[r2SCAN] Ca6O5F [C2/m]: cell length a = 5.885 Å, b = 10.19 Å, c = 5.878 Å
[r2SCAN] Fe6CoPt [No. 47], Al at the Co position (Al_{Co}), 1 out of 4: cell length a = 2.898 Å, b = 4.139 Å, c = 8.258 Å, mean dopant–neighbour distance over the 8 closest atoms = 2.530 Å, change in cell volume per atom = 0.861 %
[r2SCAN] Rb4In2S5 [No. 2]: cell length a = 7.651 Å, b = 9.398 Å, c = 10.92 Å
[r2SCAN] FeZn2Al6 [No. 157], Mg at the Zn position (Mg_{Zn}), 1 out of 12: cell length a = 7.121 Å, c = 3.023 Å, mean dopant–neighbour distance over the 11 closest atoms = 2.813 Å, change in cell volume per atom = 1.088 %
[r2SCAN] ordered MgS0.8Se0.2 [No. 139], Ca at the Mg position (Ca_{Mg}) (next to 2 S and 4 Se), 1 out of 25: cell length a = 3.740 Å, c = 26.36 Å, mean dopant–neighbour distance over the 6 closest atoms = 2.760 Å, change in cell volume per atom = 1.334 %
[r2SCAN] ordered Zr0.8Ti0.2C [No. 166]: cell length a = 3.286 Å, c = 40.10 Å
[r2SCAN] TaNb4VN6 [R3], Ti substituting for V, 1 in 4: cell length a = 5.100 Å, c = 16.55 Å, mean dopant–neighbour distance over the 6 closest atoms = 2.185 Å, change in cell volume per atom = 0.311 %
[r2SCAN] RuRh2Pt [No. 119]: cell length a = 3.816 Å, c = 7.703 Å